Calculated properties

BEEF-vdW on rev-vdW-DF2 geometries predicts that an ordered monolayer of the carboxylic acid C12H22O2 (R-COOH → RCOO* + ½ H2, R = undec-10-enyl) on unmodified TiN (100) surface (coverage 3.2 molecules nm⁻², 2 per surface cell) (remark: this kind of calculation missed its lab check; such changes were mostly too negative) has a change in work function on coating of 0.40 eV. r2SCAN molecular dynamics gives one impact of a neutral 25 eV He atom on rearranged amorphous Si₃N₄ with NH₂ and NH groups (normal impact, in-plane distance from the aim point 1.12 Å for N (depth 4.2 Å) and 0.41 Å for Si (depth 5.2 Å), sample at 0 K, depths referenced to the topmost host atom, negative outward) (remark: the pseudopotentials make the closest collision's repulsion too low; one trajectory, not a mean; a learned potential made the glass) a distance from the projectile to its nearest atom (at 11.7 fs) of 1.61 Å, a distance from the projectile to its nearest atom (at 13.7 fs) of 1.31 Å, a distance from the projectile to its nearest atom (at 17 fs) of 0.92 Å, a distance from the projectile to its nearest atom (at 21.9 fs) of 1.35 Å, a distance from the projectile to its nearest atom (at 31.2 fs) of 1.37 Å and a distance from the projectile to its nearest atom (at 44 fs) of 1.74 Å. r2SCAN+rVV10 gives the reaction NMe2* → NMe* + CH3* (ligand's decomposition on a metal; following HNMe2 → NMe2* + H) on bare W(110) facet (surface cell area 1.13 nm²) a Bader charge of the reacting C atom at the transition state of -0.19 e and a Bader charge of the reacting N atom at the transition state of -1.13 e. optB88-vdW//rev-vdW-DF2 predicts that HCOOH/Ir(211) with 1.6 acac nm⁻² preadsorbed (1.82 nm² cell, acac: acetylacetonate) (remark: the same calculation in rev-vdW-DF2 missed its lab check on clean surfaces; the layer rearranges into a lower form than its reference; the search may have missed a lower arrangement of the layer) has an adsorption energy (negative if bound) of -1.04 eV. r²SCAN predicts that Gd on Sn's site in Zn2SnO4 (P4122) has a Bader charge of the Gd atom (defect charge +1) of 2.14 e and a Bader charge of the Gd atom (defect charge -1) of 2.15 e. HSE06 predicts that a substitutional W impurity at the Hf site in HfO₂ (Pca2₁, no. 29) (charge -1, spin 3/2, about C1 symmetry, nucleus: O with 2 Hf at 2.01 to 2.11 Å and 1 W at 2.07 Å, 2.07 Å from the atom with the most spin) (remark: the electron may be partly the host's own) has a principal ¹⁷O hyperfine value (smallest in size) of 2.63 MHz, a principal ¹⁷O hyperfine value (middle in size) of -3.40 MHz, a principal ¹⁷O hyperfine value (largest in size) of -4.76 MHz and a core-polarization part of the isotropic ¹⁷O hyperfine coupling of 1.55 MHz. r²SCAN predicts that an ordered alloy formed by replacing 1 out of every 16 Mo atoms with Cu in Mo (Im3̄m, no. 229) (uncharged Mo₁₅Cu ordered cell, symmetry Pm-3m, pulled along [100] under uniaxial stress) (remark: not checked against measurements; earlier instabilities weren't tested) has an ideal tensile strength (first peak of the true stress) of 25.1 GPa, an engineering tensile strain at the peak stress of 12.5 % and a change in the ideal tensile strength from the pure host's of -20.4 %. r²SCAN predicts that an O atom (neighbours Ga at 1.96 Å (which has 5 O), In at 2.11 Å (5 O), In at 2.19 Å (5 O); 2.8 Å from the defect) at an O vacancy holding one H (charge +1; as H on metal; the missing O was bonded to 2 In and 1 Ga; nearest metals Ga at 1.9 Å, In at 2.1 Å, In at 2.4 Å, Ga at 3.0 Å and In at 3.1 Å) in amorphous indium gallium oxide with an atomic In:Ga ratio of 2:1 (remark: not checked against measurements; a learned potential made the glass; without the cell's charged background, about 0.2 eV higher per unit of positive charge; with the core hole its sign may differ) has an initial-state O 1s binding-energy shift (relative to its element's mean in the defect-free film) of -0.16 eV and an initial-state O 1s binding-energy shift (relative to the same atom without the defect) of 0.39 eV. r2SCAN+rVV10 gives the reaction GaCl3(g) → GaCl2* + Cl* (dissociative adsorption) at the two atoms of one dimer (bare As and bare As) on bare InAs(001)-β2(2×4) (dimer in the top layer, surface cell of 2.96 nm²) (remark: not checked against measurements) an adsorption energy before reaction (negative if bound) of -1.76 eV, a reaction energy (from the separated reactants to the product) of 0.29 eV and a reaction energy (from the separated reactants to the product, at the best site found) of -0.67 eV. transition-state theory on r2SCAN+rVV10 gives isolated Ta_ad on Au(111) (biaxial tension, ε = 3%) (remark: not checked against measurements; a lower site may have been missed; the adatom is metastable, as it's lower once it enters or rearranges the surface; the prefactor is assumed, and may be tenfold off; only a scale, as the barrier is under 3 kT) a rate per path of exchange with a surface atom (25 °C) of 3.5e+12 s⁻¹, a rate per path of exchange with a surface atom (100 °C) of 4.9e+12 s⁻¹, a rate per path of exchange with a surface atom (250 °C) of 7.8e+12 s⁻¹ and a rate per path of exchange with a surface atom (400 °C) of 1.1e+13 s⁻¹. PBEsol + Kubo-Greenwood gives Sn randomly substituted for Ru in Ru (P6₃/mmc, no. 194) (concentration of 12.0 per 100 host sites, no thermal vibrations, isotropic average) a residual resistivity of 85.5 μΩ cm and a residual resistivity per defect concentration of 7.1 μΩ cm per % of sites. r2SCAN-D4//ωB97X-D3(BJ) gives the gas-phase formation of SiH₂ClSCH₃ and HCl from SiH₂Cl₂ and CH₃SH by protonolysis a reaction enthalpy at 298 K of 30.4 kJ/mol. HSE06 on r2SCAN geometries gives an O atom (bonded to 3 In and 1 Zn at 2.04 to 2.22 Å) in non-crystalline In–Ga–Zn oxide with [In]:[Ga]:[Zn] = 5:1:6 (undefected host, quenched structure no. 5) (remark: such values missed their lab check; a learned potential made the glass) a quadrupole coupling C_Q of ¹⁷O of 2.58 MHz. a mean-field microkinetic model on rev-vdW-DF2 (worse than guessing on published processes) predicts that the Rh(CH₂CHCH₂)(CO)₂/HCHO thermal ALD process for Rh on Rh(111) (doses: 10 Pa for 2 s then 100 Pa for 10 s, with 5 s purges) (remark: this model missed its lab check; the model has no sink for the precursor's carbon, so any that stays limits growth; self-limited growth, with solid C favoured) has a net Rh growth per cycle (200 °C) of 0.58 atoms/nm². transition-state theory with Eckart tunneling on PBE0-D3(BJ)//ωB97X-D3(BJ) predicts that the gas-phase ligand-exchange reaction ReCl₅ + SiH₂Cl₂ → ReHCl₄ + SiHCl₃ (remark: not checked against measurements; strong spin-orbit coupling is left out) has a log10 of the rate constant in cm³ molecule⁻¹ s⁻¹ (100 °C, high-pressure limit) of -22.2, a log10 of the rate constant in cm³ molecule⁻¹ s⁻¹ (200 °C, high-pressure limit) of -20.7, a log10 of the rate constant in cm³ molecule⁻¹ s⁻¹ (300 °C, high-pressure limit) of -19.7 and a log10 of the rate constant in cm³ molecule⁻¹ s⁻¹ (400 °C, high-pressure limit) of -19.0. r²SCAN predicts that vacancy-trapped bromine in Al (Fm3̄m, no. 225) (Br coordinated by 12 Al) has a shortest Br-Al distance of 2.92 Å and a distance of Br from the nearest ideal Al site (a vacated one) of 0.00 Å. CCSD(T)//ωB97X-D3(BJ) predicts that the gas-phase formation of Sn(CH₃)₂(NH₂)₂ and CH₄ from Sn(CH₃)₃(NH₂) and NH₃ by protonolysis has a reaction enthalpy at 298 K of -25.0 kJ/mol. r2SCAN with HSE06 band edges gives a substitutional Sr impurity at the Ga site in luzonite Ga₃AlAs₄ (ordered alloy) (remark: a further charge may be stable; this method missed its lab check) a highest stable charge of 0.00 e and a lowest stable charge of -1 e. r²SCAN gives ZrN (Fm-3m) (under a constant hydrostatic tension of 2 GPa, in tension along [111], other stresses relaxed, stress and strain counted from the hydrostatic state) (remark: past the first instability in r2SCAN) a distance between the Zr-N neighbours that the load stretches most (at 20% tensile strain) of 2.411 Å, a distance between the Zr-N neighbours that the load stretches most (at 22.5% tensile strain) of 2.431 Å, a distance between the Zr-N neighbours that the load stretches most (at 25% tensile strain) of 2.452 Å, a distance between the Zr-N neighbours that the load stretches most (at 27.5% tensile strain) of 2.473 Å, a distance between the Zr-N neighbours that the load stretches most (at 30% tensile strain) of 2.495 Å and a distance between the Zr-N neighbours that the load stretches most (at 32.5% tensile strain) of 2.518 Å. rev-vdW-DF2//r2SCAN+rVV10 gives the reaction O(surface) + 1/2 S2(g) → S(surface) + 1/2 O2(g) on initially bare rutile SnO2(110), after replacing 4.7 O per nm² by S (surface unit cell of 1.29 nm²) (remark: not checked against measurements; sensitive to the slab's thickness) a mean reaction energy (from zero up to this coverage) of 1.09 eV. r²SCAN predicts that Ti substituting for Rh at the coincidence interface of RhAl(110) with O-terminated α-quartz SiO2(0001) (most stable site, one solute atom per 1.25 nm², matched at 10:6 surface cells, rotated by 0°, SiO2 strained by 0.9% and -1.1%) (remark: an idealized interface, with no sites tried inside the SiO2; the partner has distorted) has a shortest Ti-O distance from the solute of 2.29 Å, a shortest Ti-Rh distance from the solute of 2.57 Å, a shortest Ti-Al distance from the solute of 2.92 Å, a Bader charge of the Ti solute of 1.55 e, a Hirshfeld magnetic moment of the Ti solute of 0.00 μB and a Voronoi volume of the Ti solute of 15.6 Å³. HSE06 on r2SCAN+rVV10 geometries predicts that AlN in the flat-layer P6_3/mmc-type hexagonal structure (planarity imposed), with Ca on 16.7% and Hf on 16.7% of cation sites (Al₃₂Ca₈Hf₈N₄₈ SQS supercell, one configuration, coherent with wurtzite (0001) at 0% biaxial strain) (remark: not checked against measurements) has a highest filled level relative to the wurtzite film's (aligned at the anions) of 0.43 eV and a lowest empty level relative to the wurtzite film's (aligned at the anions) of -0.58 eV. LDA on r2SCAN+rVV10 geometries gives a shorted metal-ferroelectric-metal structure of Pca2_1 Hf₀.₅Zr₀.₅O₂(001) with Ta-terminated TaN(111) as top and bottom electrodes (8 cation layers thick, ordered alloy, rock-salt TaN strained to match the film, abrupt interfaces, single domain, polarization referenced to cubic fluorite, 1/2 extra O per outermost cation at the top interface, polarization pointing away from that interface) (remark: not checked against measurements; an electrode reconstructed; an electrode reconstructed in the reference capacitor; includes any change in the interface's reconstruction) an energy change from the stoichiometric interface (relative to O2 at 0 K, uncorrected) of -5.57 eV per O added. PBE0-D3(BJ) on r2SCAN+rVV10 geometries predicts that the reaction Si-OH + H2S → Si-SH + H2O of one molecule with one Si-OH bond in OH-containing amorphous SiO₂ (OH/Si molar ratio 1/6, cell composition Si₃₆O₇₅H₆) (one site selected for low TS energy, d(Si–O) = 1.61 Å, ∠Si–O–H = 125°, attacked Si with 4 O neighbors, leaving O with 1 H and 1 Si) (remark: barely checked against measurements; the glass is a bond-switching model; probably about 0.2 eV too low, to judge by coupled cluster on molecules; the highest of 2 saddles) has a transition-state energy (relative to the free gas and the empty glass) of 1.24 eV and an activation barrier (from the molecule's lowest state beside the bond) of 1.67 eV.